Computed values

crystal; system; functional; remark; E_a of the reverse step, with the products adsorbed apart as the reference [eV]
the reaction HCOOH* → HCO* + OH* on Ru(10-15) precovered with 1.2 dmbd per nm²; 1.69 nm² cell, dmbd: 2,3-dimethylbutadiene; r²SCAN+rVV10//rev-vdW-DF2; the same calculation in rev-vdW-DF2 missed its lab check on clean surfaces' barriers; 1.74